r2SCAN meta-GGA predicts that tetragonal RbBS<sub>6</sub> [P-4] has a ΔE<sub>f</sub> of -0.4 eV per atom.

r2SCAN meta-GGA predicts that orthorhombic SrSn<sub>4</sub> [Cmcm] has a ΔE<sub>f</sub> of -0.3 eV per atom.

r2SCAN meta-GGA predicts that hexagonal ZrReSi [P-62m] has a ΔE<sub>f</sub> of -0.8 eV per atom.

r2SCAN meta-GGA gives tetragonal Li<sub>3</sub>Pb<sub>2</sub> [I4/mmm] a ΔE<sub>f</sub> of -0.3 eV per atom.